Simulation summary

At the r2SCAN level, Cu-substituted Si site at the tetragonal MoSi₂(110)–bcc Ta(110) coincidence-lattice interface (one solute atom per 1.06 nm², matched at 3:7 surface cells, rotated by 24.7°, Ta strained by 1.4% and -3.1%) (remark: not checked against measurements; an idealized interface, with no sites tried inside the Ta; the conductor would break within itself first) shows an energy to segregate from a substitutional site in bulk MoSi₂ to the Ta fracture surface (negative if bound) of -0.25 eV.
According to r2SCAN, Cl on the Mo site at the (103)[010] symmetric tilt grain boundary in C11b MoSi₂ (one solute atom per 0.99 nm²) (remark: not checked against measurements) has a segregation energy at the free surface for the solute in its preferred site on either fracture surface, zero at a substitutional site in bulk MoSi₂ (negative = segregates) of -7.00 eV.